Calculated properties

Q: What does DFT-r2SCAN give for NiCo6Ge (P-6m2)?
A: The atomic volume is 11.0 Å³ per atom.

Task: estimate the PET-MAD-S 1.6 (machine-learned potential) result for SrAu2GeO4 (I222) (uniaxially strained by -3% along [010], zero transverse strain).
Answer: ΔE vs. the undeformed cell 6.174 meV per atom and σ_uniaxial (tensile > 0) -3.956 GPa

Q: What does DFT (LDA) give for C4OS5 (Pc) (pressurized to 8 GPa)?
A: The hole effective mass mh* harmonically averaged over directions is 1.059 m_e.

Q: What does G0W0+BSE give for ZrAs2O6F2 (P-3m1)?
A: The binding energy Eb of the lowest-energy direct exciton is 1.319 eV, the photon energy of the first optically allowed exciton resonance is 6.568 eV and the refractive index at 589 nm including excitonic effects is 1.696.

Task: estimate the DFT-r2SCAN result for ZrTa3C4 (C2/m).
Answer: density of states within about 0.2 eV of the Fermi energy 0.284 states/eV per atom

Q: What does SOGGA11 give for Lu2InGa2N5 (I4mm)?
A: The electron effective mass m* is 0.22 m_e.

Q: What does DFT-r2SCAN give for PtAuPb2 (P-3m1)?
A: The E_form is -0.20 eV/atom.

Q: What does DFT-PBEsol give for double perovskite SFMO (I4/mmm)?
A: The density of states within about 0.4 eV of the Fermi energy is 0.210 states/eV per atom, the degree of spin polarisation around EF is -72.00 % and the highest spin magnetic moment among all atomic sites is 3.679 Bohr magnetons.